Computed values

tetragonal IrMo (P4/mmm) was studied in hybrid DFT (HSE06), where its average DOS within approximately ±0.4 eV of the Fermi level equals 0.400 states/eV per atom.
orthorhombic NbWS2Se2 (Amm2) was studied in DFT (LDA), where its average DOS within approximately ±0.4 eV of the Fermi level equals 0.454 states/eV per atom.
Within hybrid DFT (HSE06), monoclinic InAgZr4 (P2/m) is found to have an average DOS within approximately ±0.4 eV of the Fermi level of 0.630 states/eV per atom.
monoclinic ordered TiTe2.5S0.5 (Pm) was studied in HSE06+D3(BJ), where its average DOS within approximately ±0.4 eV of the Fermi level equals 0.195 states/eV per atom and its mixing enthalpy with respect to P21/m TiS3 and P21/m TiTe3 equals 22.65 meV/atom.
trigonal Cu2Sn2Ca3As4 (P-3m1) was studied in DFT (LDA), where its average DOS within approximately ±0.4 eV of the Fermi level equals 0.125 states/eV per atom.
Within DFT (r2SCAN), monoclinic Cr2TaS6 (C2/m) is found to have an average DOS within approximately ±0.4 eV of the Fermi level of 0.420 states/eV per atom, a spin polarisation in the vicinity of the Fermi level of 69.23 % and a largest single-site spin moment (m_max) of 2.691 μB.
Within hybrid DFT (HSE06), monoclinic GaY3Se2 (C2/m) is found to have an average DOS within approximately ±0.4 eV of the Fermi level of 0.193 states/eV per atom.
tetragonal AgCu3Mg2Ca6 (I4mm) was studied in r2SCAN+SOC, where its average DOS within approximately ±0.4 eV of the Fermi level equals 0.693 states/eV per atom and its mixing enthalpy with respect to P4/mmm Ca3MgAg2 and P4/mmm Ca3MgCu2 equals 3.988 meV/atom.
Within hybrid DFT (HSE06), monoclinic Sn4HgCd3S4 (Cm) (uniaxially strained by +1% along [001]) is found to have an average DOS within approximately ±0.4 eV of the Fermi level of 0.154 states/eV per atom, a ΔE vs. the undeformed cell of 0.224 meV/atom and a uniaxial stress (tension positive) of 0.270 GPa.
TiWMo2Si8 (Pmmm) was studied in DFT-PBEsol, where its average DOS within approximately ±0.4 eV of the Fermi level equals 0.248 states/eV per atom, its isotropic shear modulus μ (Hill approximation) equals 170.0 GPa, its VRH-averaged elastic modulus E equals 398.4 GPa, its Poisson's ratio νH in the Hill approximation equals 0.172, its polycrystalline longitudinal sound velocity equals 8.009 km s⁻¹ and its transverse sound velocity vt of the polycrystalline aggregate equals 5.043 km s⁻¹.
orthorhombic CoLaSi3 (Fmm2) was studied in hybrid DFT (HSE06), where its average DOS within approximately ±0.4 eV of the Fermi level equals 0.267 states/eV per atom.
Within hybrid DFT (HSE06), triclinic Zn3AgCu2Pd6 (P-1) is found to have an average DOS within approximately ±0.4 eV of the Fermi level of 0.303 states/eV per atom and a mixing enthalpy with respect to C2/m Pd2CuZn and C2/m Pd2AgZn of 4.822 meV/atom.
Within DFT (r2SCAN), tetragonal AuCu2Y2Ca (I4mm) is found to have an average DOS within approximately ±0.4 eV of the Fermi level of 0.602 states/eV per atom.
Within DFT-PBEsol, trigonal Hg4SiGe3Te4 (P3m1) (remark: doubtful) is found to have an average DOS within approximately ±0.4 eV of the Fermi level of 0.314 states/eV per atom.
orthorhombic In4IrPdLa2 (Amm2) was studied in DFT (LDA), where its average DOS within approximately ±0.4 eV of the Fermi level equals 0.600 states/eV per atom.
tetragonal NiNb (P4/nmm) was studied in DFT (r2SCAN), where its average DOS within approximately ±0.4 eV of the Fermi level equals 0.665 states/eV per atom.